DFT-HSE06 run on triclinic Zr5ScNbRh5 [No. 1], short dopant–dopant distance (remark: doubtful: it includes the strain energy of another functional's geometry) finished: interaction energy of the pair (negative for attraction) = -0.126 eV
DFT-PBEsol run on Pt3Se4Te2, indium-on-platinum substitution (next to 3 Se and 3 Te) in a sheet, 1/9 substitution (remark: doubtful) finished: work function = 4.98 eV
r2SCAN+SOC run on IrNi3Si2 [Pmc21], neutral Ir vacancy, 24-atom cell finished: density of states within about 0.4 eV of the Fermi level = 0.307 states/eV per atom
HISS run on orthorhombic YbNi2AsP [No. 42] finished: calculated band gap = 0.00 eV
DFT-r2SCAN run on monoclinic TaNbWMo3(001) surface [No. 11], 8.5-Å-thick slab finished: density of states within about 0.2 eV of the Fermi level = 0.886 states/eV per atom
DFT-r2SCAN run on cubic LaAuCu4 [No. 216] finished: density of states within about 0.4 eV of the Fermi level = 0.452 states/eV per atom
DFT-r2SCAN run on hexagonal SrCuAs(11-20) surface [No. 187], 10.4-Å-thick slab finished: surface energy = 0.95 J/m2
DFT-HSE06 run on orthorhombic Nb2CuSi2(100) surface [No. 71], 12.8-Å-thick slab finished: calculated band gap = 0.00 eV
HISS run on rhombohedral Mn2Fe2Co(11-20) surface [No. 160], 3.6-Å-thick slab finished: net magnetic moment = 3.13 μB/atom
DFT-r2SCAN run on tetragonal CsMg4P2As [No. 123], silicon-on-arsenic substitution, 1/4 substitution finished: lattice constant a = 4.408 Å, lattice constant c = 10.66 Å, mean distance from the doped site to its 8 nearest neighbours = 2.748 Å, change in volume per atom = 0.018 %
HSE12s run on tetragonal KGdTe4(100) surface [No. 125], 6.7-Å-thick slab finished: ionization energy = 5.41 eV
PET-MAD-S 1.6 (machine-learned potential) run on trigonal PbSnS2 [No. 156], neutral hydrogen at an interstitial site, 36-atom simulation cell, with respect to the elemental phases (remark: doubtful: it includes the strain energy of another functional's geometry) finished: formation energy = 0.79 eV
DFT (LDA) run on cubic ZrPdNiSn(110) surface [No. 216], 4.5-Å-thick slab finished: work function = 4.37 eV
DFT-PBEsol run on monoclinic Ti3Nb2Cr2 [No. 12] finished: density of states within about 0.4 eV of the Fermi level = 1.297 states/eV per atom
DFT-PBEsol run on trigonal Sr2LaTe3(11-20) surface [No. 164], 9.2-Å-thick slab finished: work function = 2.90 eV
HISS run on Mg4In5Ga, slab cut parallel to the (001) plane, thickness ≈ 14 Å, indices referred to the ordered cell (remark: doubtful) finished: density of states within about 0.2 eV of the Fermi level = 0.310 states/eV per atom